DFT results

With vdW-DF-C09, we obtain for the (010) surface of SrAgAl2Si (Imm2) (4.4 Å film) a density of electronic states g(E) within roughly 0.2 eV on either side of the Fermi level of 0.234 states/eV per atom.
Calculations on Mo₂Cr₂CN₃ (No. 156) with DFT (r2SCAN) yield a lattice parameter along the a axis of 2.786 Å and a lattice constant c of 10.87 Å.
Calculations on a neutral selenium-on-tellurium antisite (Se_{Te}) in CdZn₂SeTe₂ (No. 21) (relative to the pure elements, supercell of 24 atoms) with optB88-vdW (remark: doubtful: it includes the strain energy of another functional's geometry) yield a defect formation energy of -0.58 eV.
Calculations on hafnium substituting for tantalum (Hf_{Ta}) (site 2 of 2) in Ta₂WMoN₄ (No. 10) (1 out of 8) with DFT (PBEsol) yield a ΔE_sub of -0.77 eV.
With optB88-vdW, we obtain for RhCo₄(10-11) (No. 166) (6.6 Å thick layer) (remark: doubtful: it includes the strain energy of another functional's geometry) a surface energy σ of 2.76 J/m².
With BEEF-vdW, we obtain for HfPd₂Te₆ (No. 164) a density of electronic states g(E) within roughly 0.4 eV on either side of the Fermi level of 0.516 states/eV per atom.
Calculations on KLi₂LuSb₂ (No. 12) with MS1 (remark: doubtful) yield an electron effective mass of 0.56 mₑ.
When Se (P3121) is measured, a = 4.364, c = 4.959 Å (gray, hexagonal). With r2SCAN+D3(BJ), we obtain for t-selenium a lattice parameter along the a axis of 4.326 Å and a lattice constant c of 5.021 Å.